DFT results

NiPtBi (space group P-3m1, No. 164) was studied in r²SCAN+rVV10, where its ⟨q_Bader⟩(Ni) equals 0.19 e, its ⟨q_Bader⟩(Pt) equals -0.75 e and its ⟨q_Bader⟩(Bi) equals 0.56 e.

Within r²SCAN, CrVO4-type indium phosphate (space group Cmcm, No. 63) is found to have a ⟨q_Bader⟩(In) of 2.13 e, a ⟨q_Bader⟩(P) of 3.89 e and a ⟨q_Bader⟩(O) of -1.51 e.

Within r²SCAN+rVV10, Cs3Bi2 (space group C2/c) is found to have a ⟨q_Bader⟩(Cs) of 0.66 e and a ⟨q_Bader⟩(Bi) of -1.00 e.

Within r²SCAN+rVV10, Pb2SeI2 (space group R-3m, No. 166) is found to have a ⟨q_Bader⟩(Pb) of 0.97 e, a ⟨q_Bader⟩(Se) of -0.98 e and a ⟨q_Bader⟩(I) of -0.48 e.